{"formula": "Sc3Mn3Al7Si5", "sg": "P63/mmc", "xc": "DFT (r2SCAN)", "average Bader volume per Sc atom [Å3]": 10.7, "average Bader volume per Mn atom [Å3]": 16.5, "average Bader volume per Al atom [Å3]": 13.0, "average Bader volume per Si atom [Å3]": 18.3}